Simulation summary

MnRh₃In₂ [P3̄m1]; r²SCAN; 5p orbital population per In atom (occupied states): 2.1; occupied In 5p band centre relative to E_F: -3.73 eV
TiCrCu₄Al₂ [P4/mmm]; r²SCAN; 3d orbital population per Ti atom (occupied states): 3.0; occupied Ti 3d band centre relative to E_F: -2.21 eV; 3d orbital population per Cr atom (occupied states): 5.1; occupied Cr 3d band centre relative to E_F: -1.94 eV; 3d orbital population per Cu atom (occupied states): 9.7; occupied Cu 3d band centre relative to E_F: -3.74 eV
Ag2PO4 [Fddd]; r²SCAN; 4d orbital population per Ag atom (occupied states): 9.7; occupied Ag 4d band centre relative to E_F: -2.37 eV; 3p orbital population per P atom (occupied states): 1.1; occupied P 3p band centre relative to E_F: -6.03 eV; 2p orbital population per O atom (occupied states): 5.0; occupied O 2p band centre relative to E_F: -3.98 eV
LaPt₂Ga₃ [Cmcm]; r²SCAN; 4s orbital population per Ga atom (occupied states): 1.1; occupied Ga 4s band centre relative to E_F: -7.41 eV; 4p orbital population per Ga atom (occupied states): 2.2; occupied Ga 4p band centre relative to E_F: -3.93 eV
TaW [P-1]; r²SCAN; 5d orbital population per Ta atom (occupied states): 4.0; occupied Ta 5d band centre relative to E_F: -2.07 eV; 5d orbital population per W atom (occupied states): 5.0; occupied W 5d band centre relative to E_F: -2.34 eV
Sc2MnSi [Amm2]; r²SCAN; 3d orbital population per Sc atom (occupied states): 1.9; occupied Sc 3d band centre relative to E_F: -1.51 eV; 3d orbital population per Mn atom (occupied states): 5.6; occupied Mn 3d band centre relative to E_F: -2.82 eV; 3p orbital population per Si atom (occupied states): 3.4; occupied Si 3p band centre relative to E_F: -2.65 eV
ordered SrAu₂In₀.₅Ga₁.₅ [P4̄m2]; r²SCAN; 5d orbital population per Au atom (occupied states): 9.6; occupied Au 5d band centre relative to E_F: -5.00 eV; 5s orbital population per In atom (occupied states): 1.3; occupied In 5s band centre relative to E_F: -5.65 eV; 5p orbital population per In atom (occupied states): 2.4; occupied In 5p band centre relative to E_F: -3.08 eV
Y₄Ga₂O [I4/mmm]; r²SCAN; 2p orbital population per O atom (occupied states): 4.8; occupied O 2p band centre relative to E_F: -6.33 eV
MnAuAsO [P4/nmm]; r²SCAN; 3d orbital population per Mn atom (occupied states): 5.2; occupied Mn 3d band centre relative to E_F: -3.50 eV; 5d orbital population per Au atom (occupied states): 9.5; occupied Au 5d band centre relative to E_F: -5.00 eV; 4s orbital population per As atom (occupied states): 1.8; occupied As 4s band centre relative to E_F: -11.22 eV
Tl₂(SeO₃)₃ [P2₁/c]; r²SCAN+rVV10; 2p orbital population per O atom (occupied states): 4.8; centroid of the occupied O 2p PDOS (E_VBM = 0): -2.40 eV
IrIn₆Ge₂ [P6̄2m]; r²SCAN; 4s orbital population per Ge atom (occupied states): 1.4; occupied Ge 4s band centre relative to E_F: -8.08 eV; 4p orbital population per Ge atom (occupied states): 2.8; occupied Ge 4p band centre relative to E_F: -3.04 eV
Tl₄GeCl₆ [Cc]; r²SCAN+rVV10; 6s orbital population per Tl atom (occupied states): 1.9; centroid of the occupied Tl 6s PDOS (E_VBM = 0): -3.25 eV; 6p orbital population per Tl atom (occupied states): 0.8; 4s orbital population per Ge atom (occupied states): 1.8; centroid of the occupied Ge 4s PDOS (E_VBM = 0): -5.52 eV; 4p orbital population per Ge atom (occupied states): 1.7
Co₂ZnGa₂ [P4/mbm]; r²SCAN; 4p orbital population per Ga atom (occupied states): 2.6; occupied Ga 4p band centre relative to E_F: -4.12 eV
LaIrAl [Pnma]; r²SCAN; 3p orbital population per Al atom (occupied states): 1.9; occupied Al 3p band centre relative to E_F: -3.08 eV
NiScPa2S5 [Cmc21]; r²SCAN; 3p orbital population per S atom (occupied states): 4.4; occupied S 3p band centre relative to E_F: -4.92 eV
Zr4InN [P2/m]; r²SCAN; 2p orbital population per N atom (occupied states): 4.1; occupied N 2p band centre relative to E_F: -4.86 eV